First-principles data

We ran DFT-LDA on PtTa<sub>2</sub>P<sub>3</sub>F<sub>3</sub> (space group No. 8) (remark: doubtful: it includes the strain energy of another functional's geometry) and found that its E<sub>f</sub> is -1.32 eV atom⁻¹.

When ordered Ge<sub>0.2</sub>Si<sub>0.8</sub>C (space group No. 156) is calculated with optB88-vdW (remark: doubtful: it includes the strain energy of another functional's geometry), the E<sub>f</sub> is -0.15 eV atom⁻¹.